Calculated properties

| Crystal | Symmetry | Case | Functional | Remark | Result |
|---|---|---|---|---|---|
| a-InGaZnO (In:Ga:Zn = 1:4:1) | - | O atom (bonded to 1 In, 2 Ga and 1 Zn at 1.88 to 2.27 Å), defect-free, melt-quenched sample 8 | r²SCAN | such values missed their lab check; a learned potential made the glass | ¹⁷O NMR quadrupolar coupling parameter C_Q 1.73 MHz; EFG tensor asymmetry 0.86 |
| the reaction Al(CH3CH(CH2)CH3)F* → AlF* + CH3CH(CH2)CH3* on Al-terminated D023-ZrAl3(110) | - | - | optB88-vdW//rev-vdW-DF2 | this method puts whole depositions too far uphill | reaction energy with each species adsorbed separately 0.59 eV |
| NO/graphene (one molecule, free-standing sheet, one C6 ring missing, 6 rim C replaced by O) | - | in its physisorption well on the way in | r2SCAN+rVV10 | - | distance between the center of mass and the sheet midplane 2.76 Å; lateral center-of-mass offset from the defect center 2.91 Å; angle between the line from the molecule's N to its O and the normal that points away from the sheet 80 degrees; net molecular charge (Bader) -0.08 e; minimum molecule–sheet distance d(N_mol–C_sheet) 2.74 Å; O-N bond length in the molecule 1.165 Å |
| bare GaSb(110) | - | etch step *Ga + *SbH2 + HF(g) → *Ga-F + SbH3(g) (HF turning SbH2 into SbH3; once the site has reacted with 2 HF), 1.58 nm² cell | rev-vdW-DF2//r2SCAN+rVV10 | not checked against measurements; a better way to the gas may need less; a higher saddle may lie on the way; the reference surface relaxed to a lower form | effective activation energy Ea,eff (largest uphill climb from any state to a later one, desorption included) 1.37 eV |
| aluminum nitride (AlN) | P63mc, hexagonal | ordered alloy formed by replacing 1 out of every 8 Al atoms with B, WZ structure, P3m1 Al7BN8 cell, charge state q = 0, tension ∥ [0001], other σij = 0 | r²SCAN | the structure may change to another form before the highest stress; on a k-mesh that may miss the band edges | calculated HOMO–LUMO gap under 11.6% tensile strain (zero if the dopant introduces carriers) 3.16 eV; calculated HOMO–LUMO gap under 12.8% tensile strain (zero if the dopant introduces carriers) 3.17 eV; calculated HOMO–LUMO gap under 13.4% tensile strain (zero if the dopant introduces carriers) 3.14 eV; calculated HOMO–LUMO gap under 13.8% tensile strain (zero if the dopant introduces carriers) 3.17 eV; calculated HOMO–LUMO gap under 14.1% tensile strain (zero if the dopant introduces carriers) 3.06 eV |
| amorphous GaZnO_x (Ga/Zn = 1/2) | - | Ga atom (bonded to 4 O; 2.94 Å from the defect) at interstitial H (charge +1; as a hydroxyl; nearest metals Zn at 2.3 Å, Zn at 2.5 Å, Ga at 2.6 Å, Zn at 2.8 Å and Ga at 2.9 Å) | r²SCAN | such values missed their lab check; a learned potential made the glass; includes a lasting rearrangement of the glass; the sign means little, as η is near 1 | nuclear quadrupole coupling constant C_Q of ⁷¹Ga -9.3 MHz; EFG tensor asymmetry 0.98 |
| orthorhombic titanium monosilicide (TiSi) | Pnma, orthorhombic | sulfur interstitial (S_i), H2S/H2 atmosphere at 1 bar per gas, in the absence of compound formation | PBEsol on rescaled r2SCAN geometries | not checked against measurements | log10 of the sulfur solubility (atoms per host atom) at 100 °C -39.7; log10 of the sulfur solubility (atoms per host atom) at 400 °C -23.3; log10 of the sulfur solubility (atoms per host atom) at 800 °C -15.7 |
| otherwise bare Si(001)-2×1 | - | reaction I* + H* → HI(g) (recombinative desorption) at neighbouring atoms of two dimers in one row (Si-I and Ge-H), 2.36 nm² supercell | r2SCAN+rVV10 | a state with two lone dangling bonds may have a lower, spin-polarized form | Δμz per cell (z outward, surface after the step minus surface before, any gaseous product removed) 0.00 e Å |
| the aqueous cleavage of the Si-O bond of Si(C(CH3)3)(CH3)2-OSiH3 (a cluster model of a silylated oxide or low-k film) by HF | - | 3 further explicit waters, etchant at 1 mol/L, direct path with no adduct | LC-ωPBE-D3(BJ)/SMD//B3LYP-D4 | this method missed its lab check; the change with temperature is unreliable | log10 k (Eyring, per bond, k in s⁻¹, 80 °C, 1 M etchant) -7.1 |
| amorphous In-Ga-Zn oxide (In:Ga:Zn = 4:1:1) | - | O atom (bonded to 3 In at 2.07 to 2.14 Å), defect-free, quenched sample 7 | HSE06 on r2SCAN geometries | such values missed their lab check; a learned potential made the glass | ¹⁷O NMR quadrupolar coupling parameter C_Q 4.47 MHz |
| reaction Ir(CH2CHCHCH2)Cp(g) + 1/2 CH3CH(CH3)OH(g) → Ir(s) + CpH(g) + CH2CHCHCH2(g) + 1/2 CH3C(CH3)O(g) | - | - | ωB97M(2) with measured sublimation enthalpies | the same calculation in ωB97M-V missed its lab check | ΔH_298K for the reaction 0.88 eV |
| monoclinic HfO2 | P21/c | La on Hf's site next to Ta on Hf's site, charge +1, spin 1/2, about C1 symmetry, nucleus: O with 2 Hf at 2.04 to 2.09 Å, 1 O at 2.09 Å and 1 La at 2.35 Å, with the most spin | HSE06 | - | ¹⁷O A-tensor eigenvalue of smallest magnitude 20.3 MHz; intermediate-magnitude principal value of the ¹⁷O hyperfine tensor 21.7 MHz; largest-magnitude principal value of the ¹⁷O hyperfine tensor -215 MHz; core contribution to the ¹⁷O Fermi contact term 67.7 MHz |